r2SCAN+U+rVV10 gives NaGdTi16Ge14O48 (space group R3) a formation energy per atom of -2.53 eV per atom.